Calculated properties

| compound | symmetry | system | functional | remark | result |
|---|---|---|---|---|---|
| AlMn8NbHf2 | P3m1 | (10-12) surface plane | r²SCAN | - | surface energy σ 2.24 J/m2 |
| NiCs2O2 | I4/mmm | (110) surface plane | r²SCAN | on (110), C next to Ni, H to O | r2SCAN dissociative adsorption energy of CH4 (adjacent fragments) 0.61 eV |
| ordered Mg0.8Hg0.2S | I-4 | - | r2SCAN+rVV10 | - | calculated E_gap 2.88 eV |
| ordered In1.5Al0.5O3 | R-3 | - | a search for hops corrected in HSE06 (with a learned potential, which alone relaxed some or all structures) | - | HSE06 diffusion barrier for interstitial copper along the most favourable path 0.738 eV |
| In2GeSe | I-42d | (110) surface plane | r2SCAN+rVV10 | - | semilocal EA 4.82 eV; semi-local DFT ionization potential (IP) 5.04 eV |
| InHf2 | I4/mcm | - | r2SCAN+rVV10 | - | shear modulus 52 GPa; modulus of elasticity in tension 136 GPa |
| La4F | P-43m | no spin | r²SCAN | - | calculated E_gap 0.00 eV |
| BiZr4Te3 | P-6m2 | (10-10) surface | r2SCAN+D4 | - | surface energy σ 0.93 J/m2 |
| InGaAsP | R3m | - | derived from HSE06, and from the study of doping limits (r2SCAN, against HSE06's band edges) | - | energy difference between the n-type and p-type doping limits 2.42 eV |
| AgPdHf4 | P4/mmm | - | r²SCAN | - | E_surf for the lowest-energy termination of the most easily formed face 1.12 J/m2; work function ϕ of the energetically favoured termination of the easiest-to-form crystal face 3.94 eV |
| Fe3Ni12Ge | Im-3m | - | r²SCAN | - | ρ 8.98 g/cm3; formation energy ΔEcp relative to the most competing phases 14 meV atom⁻¹; atomisation energy per atom 4.75 eV/atom; DOS at the Fermi level 0.60 per eV per atom |
| Cu3Au-type CdPt3 | - | - | r2SCAN with the RPA's correction | - | mean formation energy of a set of vacancies (RPA-corrected) 1.29 eV |
| WCaSr2O6 | Pmmn | - | r²SCAN | - | ΔHf -2.99 eV/atom |
| scheelite-type AgTcO4 | I41/a | - | r²SCAN | - | total magnetic moment per atom 0.00 μB per atom |
| Al4SrO7 | C2/c | - | r²SCAN | - | STH level depth 2.42 eV; self-trapping energy of the hole polaron 0.91 eV |
| In31SiN32 | Pm-3m | - | r2SCANh | - | ΔHf 0.08 eV/atom |
| PtBa2Sb2 | C2/m | - | r2SCAN+rVV10 | - | shear modulus 23 GPa; modulus of elasticity in tension 59 GPa |
| SnAu2Sc2 | P4/mbm | (310) surface plane | r2SCAN+rVV10 | - | surface energy σ 1.41 J/m2 |
| VBi7Sb24Se48 | Cm | - | HSE | - | calculated E_gap 0.89 eV |
| B19 PtNb | - | (011) surface plane | r²SCAN | - | work function φ 4.54 eV |
| SnScO | P4/nmm | - | r²SCAN | - | V/N 17.5 Å3/atom |
| MoAl2O6 | P42/mnm | - | r2SCAN+rVV10 | - | shear modulus 135 GPa; modulus of elasticity in tension 342 GPa |
| ZnYAsO | P4/nmm | (103) surface plane | r²SCAN | may be polar | surface energy σ 0.94 J/m2 |
| CdBeGe2P4 | I-4 | - | r2SCANh | - | total magnetic moment per atom 0.00 μB per atom |